Calculated properties

Formula; Case; Functional; Remark; Result
amorphous Al2O3 with 7.2 OH per nm²; "reaction C2H5S2* + H* → ethanedithiol at a full inhibitor layer of 1,2-ethanedithiol (bound by ethanedithiol + OH* → C2H5S2* + H2O; 2.7 per nm²), 1.11 nm² cell"; transition-state theory on optB88-vdW//r2SCAN+rVV10; "r2SCAN+rVV10 missed its lab check on layers' densities and losses; one patch of a glass that a learned potential made; the reference surface relaxed to a lower form; the slab has a lower form"; "forward activation energy from the Arrhenius equation at 250 °C 0.14 eV; log10[k₊ (s⁻¹)] for the forward reaction at 250 °C 11.8; log10 of the reverse rate constant in s⁻¹ at 250 °C 9.3; activation energy from the local Arrhenius slope for gaseous product desorption at 250 °C 1.15 eV; log10[k_des(product) (s⁻¹)] at 250 °C 6.5"
pristine W(110); "reaction C4H9* → C4H8 + H* at a full inhibitor layer of butanethiol (bound by BuSH → C4H9* + S* + ½ H2; 2.7 per nm²), 1.48 nm² surface unit cell"; transition-state theory on r2SCAN+rVV10; this method missed its lab check on layers' densities and losses; "forward activation energy from the Arrhenius equation at 250 °C 0.18 eV; log10 A_fwd (pre-exponential in s⁻¹, T = 250 °C) 13.3; log10[k₊ (s⁻¹)] for the forward reaction at 250 °C 11.5; log10 of the reverse rate constant in s⁻¹ at 250 °C 10.7; activation energy from the local Arrhenius slope for gaseous product desorption at 250 °C 1.28 eV; log10 A (s⁻¹) for desorption of the gaseous product at 250 °C 18.4"
bare Ru(0001); "reaction C2H5S* → C2H4 + SH* at a full inhibitor layer of ethanethiol (bound by EtSH → C2H5S* + ½ H2; 6.3 per nm²), 1.57 nm² cell"; transition-state theory on rev-vdW-DF2//r2SCAN+rVV10; "r2SCAN+rVV10 missed its lab check on layers' densities and losses; a higher saddle may lie on the way; the path was followed in a higher electronic state; the saddle covers only part of the step; with estimated vibrations"; "forward activation energy from the Arrhenius equation at 250 °C 1.49 eV; log10[k₊ (s⁻¹)] for the forward reaction at 250 °C -1.3; log10 of the reverse rate constant in s⁻¹ at 250 °C 9.0"